Compound  Space group  System  Theory  Bader effective charge of an individual As atom at a distance of 1.2 Å from the defect center [e]  Average Bader charge of 2 As atoms 3.0 Å from the defect center [e]  Average Bader charge of 2 As atoms 3.1 Å from the defect center [e]  Average Bader charge of 2 Ga atoms 3.3 Å from the defect center [e]  Average Bader charge of 2 Ga atoms 3.4 Å from the defect center [e]  Bader effective charge of an individual As atom at a distance of 4.0 Å from the defect center [e]
zinc-blende GaAs  F-43m  Si on Ga's site next to a vacancy of Ga, charge -2  r²SCAN  -0.58  -0.51  -0.76  0.64  0.63  -0.53